Calculations on Sc2SbTe [#166] with r2SCAN meta-GGA yield a mean density of states in a window of roughly ±0.2 eV centred on EF of 0.521 states/eV per atom, an average electron speed at the Fermi level of 4.850 10⁵ m/s, a VRH shear modulus G of 39.92 GPa, a Young's modulus (Voigt–Reuss–Hill average) of 99.84 GPa, a C11 of 117.6 GPa and a C12 of 36.09 GPa.
With GGA-PBEsol, we obtain for ZrB [#62] (lattice fixed to that of TiB) a mean density of states in a window of roughly ±0.2 eV centred on EF of 0.508 states/eV per atom, a VRH shear modulus G of 197.6 GPa, a Young's modulus (Voigt–Reuss–Hill average) of 503.8 GPa, a Voigt-Reuss-Hill Poisson ratio ν_VRH of 0.275, an aggregate compressional wave velocity VP of 8.838 km/s and a transverse acoustic velocity vT in polycrystalline form of 4.924 km/s.